Formula  Space group  System  Method  Result
CsGaTe₂  C2/c  in the CsGaSe₂ lattice  HSE06  theoretical band gap 1.91 eV
Mg3HgO4  P3m1  -  r2SCAN  formation energy per atom -2.20 eV/atom